Ga₃Au₅ (P4/mmm)
functional: MACE-MPA-0 (machine-learned potential)
remark: without LO-TO splitting
highest zone-center phonon: 144 cm⁻¹

Mn₃NbHfGe₄ (Fmm2)
functional: DFT-PBEsol
theoretical band gap: 0.00 eV

LaTeO (Cmce), +1.5% biaxial strain in the (001) plane
functional: DFT-r2SCAN
theoretical band gap: 0.00 eV

TaCrIr6 (P4/mmm)
functional: r2SCAN+SOC
theoretical band gap: 0.00 eV